Calculated properties

* trigonal KCdBiCl₆ (potassium cadmium bismuth chloride) (P312, #149), (11-20) surface plane, 13.8 Å thick film: vdW-DF3-opt1 (remark: doubtful: it includes the strain energy of another functional's geometry) specific surface energy 0.29 J/m^2